crystal; space group; theory; remark; formation energy [eV/atom]
Co5Pd3; R3m; r²SCAN; -; 0.06
GaFeMn6O2; Fm-3m; revTPSS; doubtful: it includes the strain energy of another functional's geometry; -0.30
MoWSnS6; P3m1; PET-OMat-S (machine-learned potential); doubtful: it includes the strain energy of another functional's geometry; -0.40
ZrAg2Se3; Cmc21; GGA-PBEsol; -; -0.54
Na5BiO5; C2/m; AM05; doubtful: it includes the strain energy of another functional's geometry; -1.34
Fe3Zn; Immm; RPA@PBEsol; doubtful: it includes the strain energy of another functional's geometry; 0.03
Rb2BaZn2S4; C2/m; SevenNet-0 (machine-learned potential); -; -1.23
IrCo4Al5; P4/mmm; r²SCAN; -; -0.64